Simulation summary

According to LDA, Cu$_{3}$Pd$_{3}$Sb$_{2}$ (space group Pmm2, #25) has a DOS within ~0.2 eV of E$_{F}$ of 0.380 states/eV per atom. At the PBE level, Tl3Pb (space group P63/mmc) shows a DOS within ~0.2 eV of E$_{F}$ of 0.531 states/eV per atom. At the GFN1-xTB (tight binding) level, W$_{2}$S$_{3}$Se (space group P3m1, #156) shows a DOS within ~0.2 eV of E$_{F}$ of 0.301 states/eV per atom. According to optB88-vdW, Co$_{3}$Si (space group P6$_{3}$/mmc, #194) (no spin) has a DOS within ~0.2 eV of E$_{F}$ of 1.088 states/eV per atom. According to WC, Mo$_{2}$Hf$_{2}$CN (space group Cmmm, #65) (+3% biaxial strain in the (010) plane) has a DOS within ~0.2 eV of E$_{F}$ of 0.660 states/eV per atom. At the PBEsol level, SnGe (space group F-43m) (remark: doubtful) shows a DOS within ~0.2 eV of E$_{F}$ of 0.068 states/eV per atom. At the r2SCAN+rVV10 level, D023 zirconium trialuminide (space group I4/mmm, #139) (at 15 GPa) shows a DOS within ~0.2 eV of E$_{F}$ of 0.237 states/eV per atom. At the LDA level, orthorhombic nickel monosilicide (space group Pnma, #62) (+1.6% biaxial strain in the (001) plane, other dimensions held) (remark: doubtful: the k-mesh, or the interpolation on it, may be too coarse) shows a DOS within ~0.2 eV of E$_{F}$ of 0.259 states/eV per atom. According to PBE, AgCuRu (space group I4mm, #107) has a DOS within ~0.2 eV of E$_{F}$ of 0.888 states/eV per atom and a Fermi-surface average of v$_{F}$ of 3.955 10⁵ m/s. According to PBE+D3(BJ), SrPb3 (space group Pm-3m) (remark: doubtful) has a DOS within ~0.2 eV of E$_{F}$ of 0.409 states/eV per atom and a Fermi-surface average of v$_{F}$ of 4.895 10⁵ m/s. At the PBE level, NbCrN2 (space group P3m1) (on the lattice of NbVN2) shows a DOS within ~0.2 eV of E$_{F}$ of 0.570 states/eV per atom, a Fermi-surface average of v$_{F}$ of 2.812 10⁵ m/s, a spin polarization near E$_{F}$ of 6.02 % and a max. atomic spin moment m$_{s}$ of 1.816 Bohr magnetons. According to LAK, Ta2Nb3C5 (space group Immm) (on the lattice of Ta2Nb3N5) (remark: doubtful) has a DOS within ~0.2 eV of E$_{F}$ of 0.303 states/eV per atom. At the PBE level, RuNb$_{3}$CN$_{2}$ (space group I4mm, #107) shows a DOS within ~0.2 eV of E$_{F}$ of 0.597 states/eV per atom. According to PBE, Hg$_{2}$AsI (space group R3m, #160) (+1.6% biaxial strain in the (0001) plane, other dimensions held) has a DOS within ~0.2 eV of E$_{F}$ of 0.079 states/eV per atom, an elastic strain energy of 4.124 meV atom⁻¹ and a half-trace of the in-plane stress tensor (compression negative) of 1.071 GPa. At the LDA level, SnMg$_{2}$PCl$_{3}$ (space group P4/mmm, #123) shows a DOS within ~0.2 eV of E$_{F}$ of 0.144 states/eV per atom. At the PBEsol level, a sheet of Pt$_{3}$Ge$_{5}$S$_{3}$Se$_{5}$ shows a DOS within ~0.2 eV of E$_{F}$ of 0.376 states/eV per atom. According to RPBE, CoFeSi$_{4}$ (space group R$\bar{3}$m, #166) has a DOS within ~0.2 eV of E$_{F}$ of 0.586 states/eV per atom. At the PBEsol level, SiSn (space group Fm-3m) shows a DOS within ~0.2 eV of E$_{F}$ of 0.524 states/eV per atom, a Fermi-surface average of v$_{F}$ of 13.04 10⁵ m/s and a total-energy difference E − E_Cm of 125.7 meV atom⁻¹. According to PBE, fcc platinum has a DOS within ~0.2 eV of E$_{F}$ of 1.907 states/eV per atom, a Fermi-surface average of v$_{F}$ of 4.055 10⁵ m/s, a modulus of rigidity (Hill average) of 48.22 GPa, a VRH Young's modulus of 135.7 GPa, an elastic tensor component C$_{11}$ of 282.8 GPa and an elastic tensor component C$_{12}$ of 222.0 GPa. When it is measured, the shear modulus is 61 GPa (polycrystal, 291 K, pure, cast), the Young's modulus is 171 GPa (298 K, commercially pure), the C11 is 346.7 GPa (single crystal, 300 K) and the C12 is 250.7 GPa (cubic, single crystal). At the LDA level, Sn3Pb2Si (space group Cm) shows a DOS within ~0.2 eV of E$_{F}$ of 0.163 states/eV per atom. At the PBE level, Cr2OTeCl2 (space group Pmm2) shows a DOS within ~0.2 eV of E$_{F}$ of 0.549 states/eV per atom, a spin polarization near E$_{F}$ of 91.70 % and a max. atomic spin moment m$_{s}$ of 4.041 Bohr magnetons. According to PBEsol, VFeBa$_{2}$O$_{6}$ (space group Pmm2, #25) has a DOS within ~0.2 eV of E$_{F}$ of 0.268 states/eV per atom, a spin polarization near E$_{F}$ of -39.75 % and a max. atomic spin moment m$_{s}$ of 2.911 Bohr magnetons. According to PBEsol, hcp Co (space group P63/mmc) has a DOS within ~0.2 eV of E$_{F}$ of 0.833 states/eV per atom, a Fermi-surface average of v$_{F}$ of 3.802 10⁵ m/s, a spin polarization near E$_{F}$ of -60.61 %, a modulus of rigidity (Hill average) of 122.9 GPa, a VRH Young's modulus of 315.8 GPa and an elastic tensor component C$_{11}$ of 417.8 GPa. In experiments on it, the shear modulus is 76 GPa (ε, hexagonal), the Young's modulus is 210 GPa (α (hcp)) and the C11 is 307 GPa (hcp, 298 K). According to r2SCAN, RhHfGe (space group P$\bar{6}$2m, #189) (-2% biaxial strain in the (0001) plane) has a DOS within ~0.2 eV of E$_{F}$ of 0.488 states/eV per atom and a half-trace of the in-plane stress tensor (compression negative) of -5.745 GPa. According to PBE, CaCu5 (space group P6/mmm) (-0.5% biaxial strain in the (11-20) plane) has a DOS within ~0.2 eV of E$_{F}$ of 0.428 states/eV per atom. According to r2SCAN, CuNiMn$_{2}$ (space group R3m, #160) (+2.4% shear strain between [0001] and [11-20]) has a DOS within ~0.2 eV of E$_{F}$ of 1.188 states/eV per atom, a Fermi-surface average of v$_{F}$ of 2.470 10⁵ m/s, an elastic strain energy of 1.498 meV atom⁻¹ and a tangential stress of 1.880 GPa. At the PBE+rVV10L level, SnCdSb$_{2}$ (space group P3m1, #156) shows a DOS within ~0.2 eV of E$_{F}$ of 0.282 states/eV per atom. At the WC level, Cu$_{4}$PtPdCo$_{2}$ (space group P4mm, #99) shows a DOS within ~0.2 eV of E$_{F}$ of 0.755 states/eV per atom, a spin polarization near E$_{F}$ of -51.87 % and a max. atomic spin moment m$_{s}$ of 1.885 Bohr magnetons. According to PBEsol, NbTaC$_{2}$ (space group P4/mmm, #123) (-0.75% uniaxial strain along [110]) has a DOS within ~0.2 eV of E$_{F}$ of 0.327 states/eV per atom, a Fermi-surface average of v$_{F}$ of 8.772 10⁵ m/s, an elastic strain energy of 1.094 meV atom⁻¹ and an applied uniaxial stress (σ > 0 for tension) of -4.591 GPa. At the PBEsol level, NdFeNi4 (space group P-6m2) shows a DOS within ~0.2 eV of E$_{F}$ of 2.305 states/eV per atom, a spin polarization near E$_{F}$ of 31.64 % and a max. atomic spin moment m$_{s}$ of 2.824 Bohr magnetons. At the PBE+D3(BJ) level, SiTiN2F2 (space group Cmmm) (on the lattice of SiGeN2F2) (remark: doubtful) shows a DOS within ~0.2 eV of E$_{F}$ of 0.262 states/eV per atom and a max. atomic spin moment m$_{s}$ of 0.297 Bohr magnetons. According to r2SCAN, RuTiPb$_{2}$O$_{6}$ (space group I4/m, #87) (+1.6% uniaxial strain along [001], other dimensions held) has a DOS within ~0.2 eV of E$_{F}$ of 0.247 states/eV per atom, a spin polarization near E$_{F}$ of -100 %, a max. atomic spin moment m$_{s}$ of 1.114 Bohr magnetons, an elastic strain energy of 2.855 meV atom⁻¹ and an applied uniaxial stress (σ > 0 for tension) of 4.595 GPa.